When AgZn2AlO4 (space group I-42m) is calculated with LDA, the lowest ω_opt(Γ) (< 0 if imaginary) is 57.07 cm⁻¹.
When VW3CN3 (space group Amm2) is calculated with GGA-PBEsol (remark: without LO-TO splitting), the maximum zone-center phonon frequency (no LO-TO splitting) is 695 cm⁻¹.
When NaHClF (space group Pmn21) is calculated with QSGW, the computed bandgap is 9.42 eV.
When LiMgH3 (space group R3c) ([11-20]–[1-100] shear strain: +2.25%) is calculated with HSE, the computed min. direct gap is 5.434 eV.
We ran vdW-DF2 on AgAu5In (space group Cm) and found that its DOS within ~0.4 eV of E_F is 0.321 states/eV per atom.
We ran GGA-PBEsol on calcium magnesium silicide (space group P4/nmm) and found that its E_form is -0.43 eV atom⁻¹.
When ScGaAl2N4 (space group P2/m) is calculated with r²SCAN, the average distance from the Ga site to its 6 nearest neighbors is 2.143 Å.
We ran r2SCAN+D3(BJ) on AcHgO6I (space group P312) (+3% biaxial strain in the (0001) plane, other dimensions held) and found that its static ε_r is 18.0.
When CaZn4S5 (space group I-4m2) is calculated with LDA, the lowest ω_opt(Γ) (< 0 if imaginary) is 32.38 cm⁻¹.
When Si3C2 (space group Cm) ((001) biaxial strain, ε_∥ = +1.6%, ε_⊥ = 0) is calculated with MEAM (force field) (remark: doubtful: it relaxed to a cell whose proportions differ from the given one's by over 8%), the lowest ω_opt(Γ) (< 0 if imaginary) is -329.0 cm⁻¹.
We ran GGA-PBEsol on Cu2Pt3 (space group P-3m1) and found that its DOS within ~0.2 eV of E_F is 1.435 states/eV per atom, its elastic constant C11 is 251.6 GPa, its elastic constant C12 is 226.7 GPa, its elastic constant C13 is 141.0 GPa, its elastic constant C33 is 345.8 GPa and its elastic constant C44 is 37.58 GPa.
When NbCoPd (space group Imm2) is calculated with AM05 (remark: doubtful: it includes the strain energy of another functional's geometry), the E_form is -0.17 eV atom⁻¹.